Calculated properties

1. Cd5S3SeTe [Imm2], (010) facet, film 4.3 angstroms in thickness: HISS ionization energy 6.0 eV